Calculations on the (110) face of Cu$_2$YLa (Fm-3m, #225) (5.0 Å thin film) with PBEsol yield a work function Φ of 2.8 eV.
With PBEsol, we obtain for InAgSTe (Cc, #9) a bulk modulus K of 52 GPa.
With SevenNet-l3i5 (machine-learned potential), we obtain for La$_4$Mg$_5$Ca (P4/mmm, #123) (remark: without LO-TO splitting) a top zone-centre optical mode of 168 cm^-1.
Calculations on the (11-20) face of NiAs-type CoSb (P6$_3$/mmc, #194) (9.6 Å thin film) with TM yield a work function Φ of 4.8 eV.
Calculations on Sb substituting for Te in CdHg2Se2Te (Cm) (1 in 6) with r2SCAN+D3(BJ) yield an energy of substitution of 1.4 eV.
Calculations on Vac$_{Ga}$ (q = 0) in GaSc$_3$O$_6$ (Cmc2$_1$, #36) (40-atom supercell, referenced to the pure elements) with SevenNet-0 (machine-learned potential) yield an E$_f$ of 7.9 eV.
Calculations on the (001) surface of Sr2SiO4 (Fddd) (16.1 Å film) with r2SCAN+D4 yield a conduction band minimum below the vacuum level of 1.9 eV.
Calculations on ordered Ta$_{1.25}$Nb$_{0.75}$N$_3$ (Pm, #6) with r2SCAN yield a mean atomic volume of 10 Å^3/atom.
With HSE06, we obtain for a thin (001)-oriented layer of ScTbGe (t ≈ 8 Å, outermost Tb atoms replaced with Y) a mean density of states in a window of roughly ±0.2 eV centred on E$_F$ of 1.060 states/eV per atom.
With HSE06, we obtain for the (101) face of Mg$_2$GeSe$_4$ (I-42m, #121) (5.2 Å thin film) a calculated energy gap of 3.3 eV. As measured, bulk Mg2GeSe4 (orthorhombic, Pnma) has a band gap of 2.02 eV (single crystal).
With EAM (force field), we obtain for CuPd$_6$Co$_4$Fe (Pmm2, #25) a Debye temperature derived from elastic moduli of 335.1 K.
Calculations on HfTi$_6$CN$_6$ (R3m, #160) with PBEsol+DMFT yield a long-time d-shell moment in the paramagnet (maximum over sites) of 0.099 μB and a largest instantaneous d-shell moment m$_{inst}$ of 1.443 μB.
Calculations on Ag$_{Co}$ in Co$_2$B (I4/mcm, #140) (1 in every 16 substituted) with HSE06 (remark: doubtful: the cell isn't fully relaxed) yield a mean density of states in a window of roughly ±0.4 eV centred on E$_F$ of 0.203 states/eV per atom, a spin polarisation of the electronic states near the Fermi level of 6.73 %, a total spin moment m$_s$ of the cell of 21.97 μB and a largest on-site spin moment of 1.889 μB.
With r2SCAN, we obtain for Ge$_{Ga}$ (4-fold site) in Ga$_4$FeSr (Pmma, #51) (1 in every 16 substituted) an a-axis lattice constant of 7.744 angstrom, a cell parameter along the b axis of 3.985 angstrom, a unit cell dimension c of 7.427 angstrom and an atomic volume change ΔΩ/Ω$_0$ of 0.246 %.
With LDA, we obtain for Ag$_{Rh}$ in PtRhGe$_2$ (Pmn2$_1$, #31) (1 in every 8 substituted) a mean density of states in a window of roughly ±0.4 eV centred on E$_F$ of 0.285 states/eV per atom.
With DD-r2SCANH, we obtain for N$_{O}$ (site 1 of 3) in HfLa$_2$MgO$_6$ (P2$_1$/c, #14) (1 in every 24 substituted) (remark: doubtful) a calculated widest band gap in the vicinity of the Fermi level of 3.493 eV.
Calculations on the (010) face of Ni$_2$V$_4$P$_3$ (Amm2, #38) (10.5 Å thin film) with HSE06 yield a work function Φ of 4.1 eV.
Calculations on a thin (100)-oriented layer of ZnCaBa (around 14 Å in thickness, indices relative to the ordered structure's axes, outermost Ca exchanged for Mg) with HSE06 yield a mean density of states in a window of roughly ±0.2 eV centred on E$_F$ of 0.832 states/eV per atom.
With r2SCAN, we obtain for the (110) face of Rh$_5$Ti$_4$Sc (P4/mmm, #123) (8.4 Å thin film) a work function Φ of 4.2 eV.
Calculations on SnVS$_4$ (Imma, #74) with r2SCAN yield a mean density of states in a window of roughly ±0.4 eV centred on E$_F$ of 0.441 states/eV per atom, a spin polarisation of the electronic states near the Fermi level of 77.57 % and a largest on-site spin moment of 1.230 μB.
With r2SCAN, we obtain for Nb4Co4Si3Ge (P-43m) an enthalpy of formation of -0.6 eV per atom.
With r2SCAN0, we obtain for VZn$_2$AcN$_4$ (I-42m, #121) a calculated widest band gap in the vicinity of the Fermi level of 3.377 eV and a calculated occupied-unoccupied gap of 3.377 eV.
Calculations on a (001) film of NiAu2Zn2 (about 11 Å thick (on the ordered crystal's own axes), with Cu for the outermost Zn) with LDA yield a calculated energy gap of 0.0 eV.
With r2SCAN, we obtain for a thin (100)-oriented layer of Ni$_3$IrB$_2$ (approximately 11 Å thick, {111} in cubic notation, with palladium replacing the outermost iridium) a calculated energy gap of 0.0 eV.